## Cu3PoS3Cl in R3m, element: Cu
PBEsol, harmonic results
PBEsol rms displacement of Cu along one axis at 298 K: 0.183 angstrom